## Sr₂Ni(BO₃)₂ (C2/m)
r2SCAN+U results
maximum spin moment within an atomic sphere: 1.73 μB

## RaNiAtO6 (C2)
r2SCAN+U results
electron mass 22° off the [101] direction: 1.6 m_0
electron m* (∥ b): 3.9 m_0
electron mass 15° off the [101̄] direction: 7.5 m_0

## V₅RuGa₂ (P4̄m2)
DFT-r2SCAN results
bare plasma frequency ωpl: 2.76 eV
√⟨v_F²⟩: 1.87 ×10⁵ m/s
ρλ: 13.5 ×10⁻¹⁶ Ω m²
minimum unscreened plasma frequency: 2.06 eV
maximum Drude plasma frequency: 3.05 eV
product of resistivity and electron mean free path along the most favourable axis: 11.7 ×10⁻¹⁶ Ω m²

## KMnAlO₄ (P2/m)
r2SCAN+U results
avg. Bader charge (K): 0.87 e
avg. Bader charge (Mn): 1.98 e
avg. Bader charge (Al): 2.58 e
avg. Bader charge (O): -1.36 e

## LiLaPH (P4/nmm)
DFT-r2SCAN results
splitting of the top two valence bands: 0.10 eV

## Y₄AlSi₃ (Pmm2)
DFT-r2SCAN results
closest Si–Si contact distance: 2.52 Å
shortest Al–Si bond length: 2.53 Å
shortest Y–Si bond length: 2.99 Å
shortest Y–Al bond length: 3.01 Å

## C₁₄H₁₀BrNS (P1̄)
DFT-HSE06 results
calculated band gap: 4.22 eV

## Mg₄NiZn (I4/mcm)
DFT-r2SCAN results
shortest Mg–Ni bond length: 2.66 Å
shortest Ni–Zn bond length: 2.72 Å